When ZrI2Cl in Amm2, #38 is calculated with r2SCAN+SOC, the valence-band spin-splitting energy is 0.00 meV and the conduction-band spin splitting is 0.00 meV.
When RbNb4Br11 in Pmma, #51 is calculated with r2SCAN+rVV10, the calculated E_gap is 0.48 eV.
We ran DFT (r2SCAN) on YNi2B6 in Immm, #71 and found that its C44 is 129 GPa, its C55 is 117 GPa and its C66 is 127 GPa.
When Ba2CuPaS5 in Cmc2_1, #36 is calculated with hybrid DFT (HSE06), the calculated direct band gap is 1.42 eV, the bandgap calculated with spin–orbit coupling (SOC) is 1.39 eV and the calculated minimum vertical band gap in the presence of SOC is 1.39 eV.